DFT results

(0001) surface of AlN with 3/4 of the first-layer aluminum atoms bonded to NH2 and 1/4 to NH3, etch step *Al + *NH2 + HF(g) → *Al-F + NH3(g) (HF turning NH2 into NH3), 1.00 nm² supercell
functional: transition-state theory on rev-vdW-DF2//r²SCAN+rVV10
remark: not checked against measurements; a higher saddle may lie on the way; the polar slab has an unscreened field; the saddle covers only a later part of the step
common logarithm of the rate in s⁻¹ per empty site for crossing the barrier from the gas at 1 Torr and 25 °C: -14.1
common logarithm of the rate in s⁻¹ per empty site for crossing the barrier from the gas at 1 Torr and 250 °C: -7.4
common logarithm of the rate in s⁻¹ per empty site for crossing the barrier from the gas at 1 Torr and 600 °C: -3.8
log10(k/s⁻¹) for barrier crossing from the start of the reaction path at 25 °C: -16.4
log10(k/s⁻¹) for barrier crossing from the start of the reaction path at 250 °C: -4.0
log10(k/s⁻¹) for barrier crossing from the start of the reaction path at 600 °C: 2.6

gaseous Co(O)H, name: hydridooxocobalt
functional: B2GP-PLYP-D3(BJ)//ωB97X-D3(BJ)
remark: not checked against measurements
ionization energy (adiabatic, cation rearranged): 6.87 eV
vertical first electron affinity: 1.98 eV
adiabatic electron affinity Eea: 1.98 eV
vertical detachment energy (VDE) of the anion: 2.73 eV

In-Ga-Zn oxide (amorphous, 1:2:1 metal atomic ratio), Ga atom (bonded to 5 O; 2.38 Å from the defect) at interstitial H (charge +1; as a hydroxyl; nearest metals Ga at 2.4 Å, Ga at 2.4 Å, Zn at 2.4 Å, Ga at 2.7 Å and Zn at 2.9 Å)
functional: r2SCAN
remark: not checked against measurements; a learned potential made the glass; without the cell's charged background, about 0.2 eV higher per unit of positive charge; with the core hole its sign may differ
initial-state Ga 1s binding energy relative to the average for gallium in the defect-free film: 0.37 eV
ΔEB(Ga 1s, initial state) with respect to the same site in the defect-free cell: 0.40 eV

In-Ga-Zn oxide (amorphous, 1:3:6 metal atomic ratio), In atom (with a share of the trapped electrons; neighbours O at 2.14, 2.20, 2.27 and 2.35 Å; nearest metal Zn at 2.58 Å; 3.4 Å from the defect) at an O vacancy holding one H (charge -1; as H on metal; the missing O was bonded to 1 In, 1 Ga and 1 Zn; nearest metals Ga at 2.1 Å, Zn at 2.3 Å, Zn at 3.1 Å, In at 3.4 Å and Zn at 3.5 Å)
functional: r2SCAN
remark: such values missed their lab check, which had only other elements; a learned potential made the glass; it may ionize in a larger cell; metals trap two of the electrons, and in HSE06 such forms are almost never as stable as charge +1
¹¹⁵In C_Q: 227 MHz
EFG tensor asymmetry: 0.39

InGaZnO4 with an amorphous structure, O atom (neighbours Ga at 1.84 Å (which has 3 O), In at 2.14 Å (6 O), In at 2.28 Å (6 O); 2.87 Å from the defect) at an O vacancy (charge +1; the missing O was bonded to 2 Ga and 1 Zn; nearest metals Ga at 1.8 Å, Ga at 1.8 Å, Zn at 2.4 Å, Ga at 3.9 Å and In at 3.9 Å)
functional: HSE06 on r²SCAN geometries
remark: not checked against measurements; a learned potential made the glass; this form is never the stable one in HSE06
A_iso(¹⁷O): -31.7 MHz
principal ¹⁷O HFCC (smallest in magnitude): -16.6 MHz
oxygen-17 principal hyperfine parameter A of intermediate magnitude: -17.4 MHz
largest-magnitude ¹⁷O A-tensor principal component: -61.1 MHz

reaction Si2* → 2 Si* on Ni-terminated δ-Ni2Si(100) (axes b < a < c)
functional: r²SCAN+rVV10//rev-vdW-DF2
remark: the same calculation in rev-vdW-DF2 missed its lab check; the saddle has no imaginary mode on a rigid slab
activation energy from the adsorbed reactant: 0.46 eV

Al-incorporated HfO2/SiO2 on Si(001), Si atom (bonded to 4 O at 1.60 to 1.62 Å; 1.7 Å into the amorphous SiO2 from the Si/SiO2 interface at the channel's upper face) in a stack
functional: HSE06 ΔSCF
remark: atoms' shifts narrowly missed their lab check; one small model of the interface; the frozen core made Si's shifts 12% too large in test molecules; includes this model's interface dipole
silicon 2p binding energy minus its average over the interior of the Si layer: 3.55 eV

β-Si3N4 (space group P63/m), Cr on Si's site, net spin 2 μB at charge 0 and 3 μB at charge -1
functional: HISS
remark: such values missed their lab check
PL band width W(0 K) for electron capture by the 0 state: 0.66 eV
photoluminescence linewidth at 0 K for recombination of a valence-band hole with the defect in charge state -1: 0.64 eV

bare Si(100), with buckled dimers (p(2×2)), C atom (in C9H24HfN3; bonded to 3 H and N; one of 3 alike) of the adsorbed product of the step Hf(NEtMe)4 → Hf(NEtMe)3* + NEtMe*, coverage 0.85 per nm²
functional: r²SCAN ΔSCF on r²SCAN+rVV10 geometries
remark: not checked against measurements; the product may have lower forms
C 1s core-electron binding energy (CEBE) relative to that of C with 3 H and one N as bonded neighbors in the free TEMAH molecule: 0.25 eV
initial-state contribution to the C 1s core-level shift relative to C bonded to 3 H and N in gas-phase Hf(NEtMe)4: 1.76 eV
final-state contribution to the C 1s core-level shift relative to C bonded to 3 H and N in gas-phase Hf(NEtMe)4: -1.51 eV

dissociation step [CoCl2(H2O)4]⁺ = [CoCl2(OH)(H2O)3] + H⁺ (aqueous)
functional: LC-ωPBE-D3(BJ)/SMD//B3LYP-D4 with no outer waters and a literature proton hydration energy
remark: the same calculation in ωB97M-V/SMD missed its lab check; the method's mean absolute error on like measurements is 4.1 log units; a closed shell was kept, though an open one is lower
dissociation constant (pKa, 25 °C): 2.1

isolated neutral Kr–Os atom pair, lowest state found, head-on (180° c.m. scattering), c.m. energies
functional: scalar-relativistic ωB97M-V
remark: not checked against measurements
minimum approach distance at an energy of 300 eV: 0.939 angstrom
minimum approach distance at an energy of 1000 eV: 0.692 angstrom
minimum approach distance at an energy of 3000 eV: 0.510 angstrom

gas-phase adduct of YCl3 with Si2H6 preceding the silylation step that forms Y(SiH3)Cl2 and SiH3Cl, in the singlet electronic state
functional: ωB97M-V//ωB97X-D3(BJ)
remark: not checked against measurements
relative enthalpy at 298 K (vs. separated reactants): -42.8 kJ/mol

Al(N(CH3)2)(acac) adsorbed on Al/Co-terminated CoAl(110), acac: acetylacetonate
functional: rev-vdW-DF2
remark: this method missed its lab check
formation energy (reference states: Al(s), CH4(g), H2O(g), NH3(g), H2(g)): 2.84 eV

gaseous Zr(NEtMe)3, name: tris(ethylmethylamido)zirconium
functional: ωB97M-V without VV10//ωB97X-D3(BJ)
electric dipole moment: 0.39 D

Ni3Al (space group Pm-3m), chlorine trapped by the aluminum vacancy
functional: r²SCAN+rVV10 on rescaled r²SCAN geometries
remark: not checked against measurements; run without spin, though r2SCAN would give the crystal moments; the small cell strains the interstitial, raising its energy
base-10 logarithm of the number of vacancies per host atom needed to bind half of the chlorine atoms at 100 °C: -54.8
base-10 logarithm of the number of vacancies per host atom needed to bind half of the chlorine atoms at 400 °C: -31.0
base-10 logarithm of the number of vacancies per host atom needed to bind half of the chlorine atoms at 800 °C: -20.0

the aqueous oxidation of the Si-As bond of Si(OH)3-AsH2 (a cluster model of arsenic-doped silicon) by HO2⁻, 3 further explicit waters, etchant at 1 mol/L, multistep oxidation
functional: B3LYP-D4/C-PCM
remark: this method missed its lab check
rise in G at 25 °C evaluated between the same two points as the ωB97M-V barrier: 44.6 kJ/mol

Al(111)-supported Pt4 cluster, best structure from the search, no reaction with the substrate
functional: r²SCAN+rVV10
remark: this method missed its lab check; a larger cell may hold a lower, longer shape; rests on an intact structure that is metastable against reacting with the surface
binding energy per atom relative to isolated adatoms (positive = bound): 0.11 eV
E_detach (one atom to an isolated adatom): -0.03 eV
formation energy per atom relative to the bulk metal: -0.42 eV
average energy per atom needed to remove all atoms of the cluster from the surface to vacuum as free atoms: 6.53 eV
energy required to break up into separate 2- and 2-atom clusters on the surface: 0.21 eV

second transition state in the aqueous cleavage of the Si-H bond of Si-H at a corner of a ten-atom cage cut from silicon and capped with H, as on a (111) face (a cluster model of silicon) by HF2⁻, 3 further explicit waters, etchant at 1 mol/L, associative path; at this point: Si-H breaks and H transfer
functional: B3LYP-D4/C-PCM
Si–H_LG distance (LG: leaving group): 1.824 angstrom
abs(ν_imag): 441 1/cm

thermally activated ALD of Al3Ta on aluminum-terminated Al3Ta(110) with TaCl5 in the first half-cycle and Al(CH3CH(CH2)CH3)3 in the second, doses: 10 Pa for 2 s then 100 Pa for 10 s, with 5 s purges
functional: a mean-field microkinetic model on optB88-vdW//rev-vdW-DF2 (worse than guessing on published processes)
remark: this model missed its lab check; saturation is unsure, as dense layers rebuild the surface; no growth of Al3Ta; that may be false, as this functional puts deposition too far uphill; the co-reactant alone keeps depositing its own metal; not yet steady; may be a numerical spike; a gap in growth may be false, as a full layer can jam in the model
net Al atom uptake per ALD cycle at 100 °C: -0.0065 atoms/nm²
net Ta atom uptake per ALD cycle at 100 °C: 0.00 atoms/nm²

SiO2/Si(001) (model 3), O atom (bonded to 2 Si at 1.62 to 1.64 Å with an angle of 132°; 3.4 Å from the defect's centre; 1.6 Å into the Si from the interface) at a Si dangling bond (backed by three Si, a model of the Pb1 centre) (charge 0; spin moment 1 μB; 1.1 Å into the Si from the interface) in a stack
functional: PBEsol ΔSCF on HSE06 geometries
remark: atoms' shifts narrowly missed their lab check; one small model of the interface; the mean of any spin-split line
O 1s binding energy shift with respect to the same atom without the defect: -0.07 eV

bare m-ZrO2(-111) surface, ordered monolayer of the amine C18H39N (R-NH2 → RNH2*, R = octadecyl)
functional: rev-vdW-DF2
remark: not checked against measurements; a small difference, which magnifies errors
energy change per molecule added on taking the packing density from 2.25 to 4.51 per nm² (negative if energy is released): -2.0 eV

Y-substituted m-phase ZrO2 (P21/c) with an Y cation fraction of 6.25% and a compensating O-vacancy fraction of 1.56%, fully relaxed Zr30Y2O63 supercell, one special quasi-random structure
functional: HSE06
remark: not checked against measurements
theoretical band gap (counting any defect levels): 5.2 eV

In-Ga-Zn oxide (amorphous, 5:1:3 metal atomic ratio), O atom (bonded to 3 In and 1 Zn; 3.08 Å from the defect) at an O vacancy holding two H (charge 0; as two H on metals; the missing O was bonded to 3 In and 1 Zn; nearest metals In at 1.9 Å, In at 2.5 Å, In at 2.5 Å, Zn at 2.6 Å and In at 3.6 Å)
functional: HSE06 on r²SCAN geometries
remark: such values missed their lab check; a learned potential made the glass
¹⁷O quadrupolar coupling constant C_Q: -3.37 MHz

gas-phase dissociative ionization e⁻ + SH(NEtMe) → SH⁺ + NEtMe + 2 e⁻
functional: CCSD(T)//ωB97X-D3(BJ)
remark: not checked against measurements
thermodynamic threshold energy at 0 K: 12.85 eV

Ga2O3 with an amorphous structure, Ga atom (bonded to 5 O; 4.00 Å from the defect) at interstitial H (charge -1; as H on metal; nearest metals Ga at 1.6 Å, Ga at 2.5 Å, Ga at 2.6 Å, Ga at 2.8 Å and Ga at 3.7 Å)
functional: HSE06 on r²SCAN geometries
remark: such values missed their lab check; a learned potential made the glass; usually not the lowest form at this charge; includes a lasting rearrangement of the glass
C_Q (e²qQ/h) of ⁷¹Ga: 18.7 MHz

180° (010) wall between ferroelectric domains of Pca21 orthorhombic HfO2, locally Pbca wall with reversed tetragonal pattern and polar layers in register, biaxial strain +2% across the polar axis
functional: r²SCAN+rVV10
remark: not checked against measurements
theoretical band gap (of a single domain, on the supercell's k-mesh): 5.0 eV
theoretical band gap (with the walls, on the supercell's k-mesh): 4.8 eV
VBM position relative to the single-domain VBM: 0.00 eV
conduction band minimum relative to that of a single domain: -0.16 eV

TaCp2 adsorbed on Si-terminated TaSi2(10-12)
functional: RPBE//rev-vdW-DF2
remark: the same calculation in rev-vdW-DF2 missed its lab check
formation energy E_f with respect to solid tantalum and gaseous CH4 and H2: 12.64 eV

free-standing (011) slab of monoclinic (P21/c) Hf0.5Zr0.5O2 with 8 cation layers, alternating Hf and Zr planes, 3 H2O adsorbed per 38 Å² cell on each surface
functional: r²SCAN+rVV10
remark: not checked against measurements; sensitive to the arrangement of H
average bond length d_avg in cation layer 7 counted from the side where the vacuum level is higher: 2.120 angstrom
average bond length d_avg in cation layer 8 counted from the side where the vacuum level is higher: 2.133 angstrom

the aqueous cleavage of the Si-O bond of SiF3-OSi(OH)F2 (a cluster model of SiO2) by HF with H3O⁺, 3 further explicit waters, etchant at 1 mol/L, its parts already together, associative path
functional: LC-ωPBE-D3(BJ)/SMD//B3LYP-D4
remark: this method missed its lab check
Gibbs free energy of association of the separated reactants into the reactant complex at 25 °C: 29.2 kJ/mol
relative Gibbs energy of TS1 (Si-F formation, 25 °C, separated reactants taken as zero): 44.7 kJ/mol
free-energy difference at 25 °C (first intermediate, an adduct, minus separated reactants): 19.5 kJ/mol
Gibbs energy at 25 °C of the second transition state, where the silicon–oxygen bond forms, referenced to infinitely separated reactants: 37.3 kJ/mol
relative free energy at 25 °C of the adduct formed as the second intermediate, with the sum of the isolated reactants set to zero: 27.9 kJ/mol
G(INT3, adduct) − G(separated reactants) at 25 °C: 32.1 kJ/mol

splitting of a free IF3 molecule into neutral IF2 and F fragments
functional: B2GP-PLYP-D3(BJ)//ωB97X-D3(BJ)
remark: not checked against measurements
bond strength (BDE, 0 K): 2.89 eV

solid CCl3F3Si (SMILES FC(F)(F)[Si](Cl)(Cl)Cl), molecular crystal, space group C2/m, 2 formula units per primitive cell
functional: r²SCAN+rVV10//rev-vdW-DF2
remark: the same calculation in rev-vdW-DF2 missed its lab check on differences between like compounds
vibrationless sublimation energy Δ_subE at 0 K: 52.0 kJ/mol
sublimation enthalpy ΔH_sub at 298 K: 47.1 kJ/mol

In-Ga-Zn oxide (amorphous, 2:1:2 metal atomic ratio), Ga atom (bonded to 5 O; 3.49 Å from the defect) at interstitial H (charge -1; as H on metal; nearest metals Ga at 1.6 Å, Ga at 2.1 Å, Zn at 2.9 Å, Ga at 3.2 Å and Ga at 3.2 Å)
functional: r2SCAN
remark: such values missed their lab check; a learned potential made the glass; usually not the lowest form at this charge
C_Q (e²qQ/h) of ⁷¹Ga: 18.4 MHz
EFG tensor asymmetry: 0.11